First-principles data

rev-vdW-DF2 run on bare Ta(110), ordered monolayer of C6H6O (R-OH → RO* + ½ H2, R = phenyl), 3.72 molecules per nm², 2 per cell (remark: a ring has leant over, and binds through its carbons) finished: number of adsorbate–surface bonds averaged over the molecules = 8 per molecule, avg. bond length, adsorbate O to substrate Ta = 2.25 Å, avg. bond length, adsorbate C to substrate Ta = 2.45 Å